DFT results

Q: What does r2SCAN+rVV10 give for Pt substituting for V in B-V2O5 [C2/c] (1 in 8)?
A: The net spin moment of the cell is 1 μB and the largest spin moment on one atom is 0.367 μB.

Q: What does r2SCAN give for a neutral In vacancy in InAl3P4 [Cm] (48-atom cell) (remark: doubtful: the moment doesn't fit the electron count, so bands are partly filled on this k-mesh)?
A: The net spin moment of the cell is 2 μB and the largest spin moment on one atom is 0.426 μB.